Formula & Symmetry & System & Theory & Result \\
\hline
Hg4CdF10 & I4/m & - & DFT-r2SCAN & nearest neighbours (Cd–F) 2.35 Å; nearest neighbours (Hg–F) 2.39 Å \\
C$_{30}$H$_{22}$N$_2$ & P-1, triclinic & - & r2SCAN+rVV10 & electron density of states mass 6.8 m_e; effective density of conduction states at 300 K 4.5e+20 per cm³; distance to the next conduction band 0.21 eV; hole mass 2.6 m_e; hole density of states mass 4.0 m_e; effective density of valence states at 300 K 2e+20 per cm³ \\
SrLaPd10 & Pmmm & - & DFT-r2SCAN & volume 18.5 Å³ per atom \\
CsYSeS & P-3m1 & - & r2SCAN+rVV10 shifted to the HSE06 gap & refractive index at 589 nm (across c) 2.36; refractive index at 589 nm (along c) 2.29 \\
KHgRhCl6 & P-31c & - & r2SCAN+rVV10 & electrons per atom (filled shells, K 3p) 6.0; band centre from the valence band top (filled shells, K 3p) -12.04 eV; electrons per atom (filled shells, Hg 5d) 10; band centre from the valence band top (filled shells, Hg 5d) -5.49 eV; electrons per atom (filled shells, Rh 4d) 7.6; band centre from the valence band top (filled shells, Rh 4d) -2.02 eV \\
HfFe$_3$Ge$_2$ & P6$_3$/mmc, hexagonal & - & DFT-r2SCAN & field gradient Vzz (Hf) -13.1 ×10²¹ V/m²; field gradient's asymmetry (Hf) 0.00; quadrupole coupling size (Hf) 1068 MHz; highest NQR line (Hf) 229 MHz; field gradient Vzz (Ge) 3.86 ×10²¹ V/m²; field gradient's asymmetry (Ge) 0.00 \\
Tl$_2$CdGeTe$_4$ & I-42m, tetragonal & - & r2SCAN+rVV10 & electron density of states mass 0.61 m_e; effective density of conduction states at 300 K 1.2e+19 per cm³; distance to the next conduction band 0.86 eV; hole mass 0.45 m_e; hole density of states mass 0.58 m_e; effective density of valence states at 300 K 1.1e+19 per cm³ \\
LaMnGaO5 & Pbam & - & DFT-HSE06 & theoretical band gap 3.30 eV \\
Mg5IrAu & P4/mmm & - & DFT-r2SCAN & electrons per atom (filled shells, Ir 5d) 8.9; band centre from the Fermi level (filled shells, Ir 5d) -2.27 eV; electrons per atom (filled shells, Au 5d) 9.8; band centre from the Fermi level (filled shells, Au 5d) -5.07 eV \\
CsPu$_3$F$_{10}$ & C2/m, monoclinic & - & r2SCAN+U & volume 16.3 Å³ per atom \\
Sr$_2$RuIrO$_6$ & R-3, rhombohedral & - & DFT-r2SCAN & shear modulus 67.3 GPa; Young's modulus 181 GPa; Poisson ratio 0.34; density 7.68 g/cm³; hydrostatic bulk modulus 188 GPa; universal anisotropy index 0.09 \\
Mg$_2$Ag$_5$Au & Pbam, orthorhombic & - & DFT-r2SCAN & wavelength (dip in reflectance) 510 nm; reflectance (dip in reflectance) 66 % \\
Fe$_4$Rh$_2$GaSi & P-4m2, tetragonal & - & DFT-r2SCAN & site moments (Rh) 0.38 μB; site moments (Ga) -0.07 μB; site moments (Si) -0.07 μB \\
Pd$_4$AgTe & P2$_1$/m, monoclinic & - & DFT-r2SCAN & nearest neighbours (Pd–Te) 2.59 Å; nearest neighbours (Pd–Ag) 2.82 Å \\
LaAu$_3$Zn & Pnma, orthorhombic & - & DFT-r2SCAN & plasma frequency 3.68 eV; rms Fermi velocity 4.69 ×10⁵ m/s; resistivity times mean free path 19.1 ×10⁻¹⁶ Ω m²; lowest plasma frequency 3.38 eV; highest plasma frequency 4.00 eV; resistivity times mean free path along best axis 16.7 ×10⁻¹⁶ Ω m² \\
In$_2$S$_3$ & Pbam, orthorhombic & - & r2SCAN+rVV10 & electron mass (along c) 0.18 m_e; electron mass (along b) 0.21 m_e; electron mass (along a) 0.24 m_e \\
BaEu$_2$Ti$_2$O$_7$ & I4/mmm, tetragonal & - & r2SCAN shifted to the HSE06 gap & theoretical onset above band gap 0.23 eV; onset of direct absorption at 10 per μm 0.86 eV; direct absorption at 589 nm 13 per μm; efficiency of an ideal solar cell 0.5 μm thick by direct absorption 14.4 % \\
La$_2$RhIr$_4$Ge$_3$ & P-4m2, tetragonal & - & DFT-r2SCAN & theoretical band gap 0.00 eV \\
Sr$_2$InGa$_2$ & C2/m, monoclinic & - & DFT-r2SCAN & energy of formation -0.53 eV per atom \\
SrGaAtO$_6$ & P-31c, trigonal & - & DFT-r2SCAN & theoretical least direct gap 1.86 eV; theoretical band gap with spin-orbit coupling 1.86 eV; theoretical least direct gap with spin-orbit coupling 1.89 eV \\
Y$_3$Mg$_3$Rh$_2$Ag & P-62m, hexagonal & - & DFT-r2SCAN & states at the Fermi level 0.65 per eV per atom \\
Fr$_2$ThO$_3$ & C2/m, monoclinic & - & DFT-r2SCAN & energy above hull 34 meV/atom; density 8.59 g/cm³; formation energy with spin-orbit coupling -2.609 eV/atom \\
Ca$_2$Pb & Pnma, orthorhombic & - & DFT-r2SCAN & field gradient Vzz (Pb) 4.58 ×10²¹ V/m²; field gradient's asymmetry (Pb) 0.70 \\
Ce$_3$Pt$_3$InSn$_2$ & Amm2, orthorhombic & 119Sn Mössbauer effect & DFT-r2SCAN & isomer shift against CaSnO3 or SnO2 (Sn) 1.77 mm/s; quadrupole splitting (Sn) -0.77 mm/s; field gradient Vzz (Sn) 9.00 ×10²¹ V/m²; field gradient's asymmetry (Sn) 0.42 \\
Sc$_2$NH$_2$ & P-3m1, trigonal & - & DFT-r2SCAN & states at the Fermi level per eV per atom of its element (Sc 3d) 0.68; states at the Fermi level per eV per atom of its element (N 2p) 0.043; states at the Fermi level per eV per atom of its element (H 1s) 0.005 \\
CoAgZn$_6$ & P-6m2, hexagonal & - & DFT-r2SCAN & energy of formation 0.00 eV per atom \\
Mg$_2$ScSbO$_6$ & R3, rhombohedral & - & DFT-r2SCAN & elastic constant (C15) -6.2 GPa \\
hexagonal NdCo3Ga2 & P6/mmm & - & DFT-r2SCAN & states at the Fermi level per eV per atom of its element (Nd 5d) 0.39; states at the Fermi level per eV per atom of its element (Co 3d) 0.81; states at the Fermi level per eV per atom of its element (Ga 4s) 0.022; states at the Fermi level per eV per atom of its element (Ga 4p) 0.27 \\
Sr$_6$As$_3$O$_2$ & I4/mmm, tetragonal & - & r2SCAN+rVV10 & reflectance (450 nm) 21 %; reflectance (550 nm) 16 %; reflectance (633 nm) 14 %; reflectance (650 nm) 14 % \\
carlinite (Tl$_2$S) & - & - & r2SCAN+rVV10 & electrons per atom (filled shells, Tl 6s) 1.7; band centre from the valence band top (filled shells, Tl 6s) -4.78 eV; electrons per atom (filled shells, Tl 6p) 1.1; electrons per atom (filled shells, S 3p) 4.6; band centre from the valence band top (filled shells, S 3p) -2.27 eV \\
Ba$_2$Si & Pnma, orthorhombic & - & DFT-r2SCAN & shear modulus 12.8 GPa; Young's modulus 32.6 GPa; Poisson ratio 0.28; density 4.34 g/cm³; hydrostatic bulk modulus 24.0 GPa; universal anisotropy index 0.31 \\
SrPdF$_6$ & R-3m, rhombohedral & - & DFT-r2SCAN & bulk over shear modulus 2.61; longitudinal sound speed 4.50 km/s; transverse sound speed 2.27 km/s; mean sound speed 2.54 km/s; Debye temperature 321 K; minimum lattice thermal conductivity 0.91 W/(m K) \\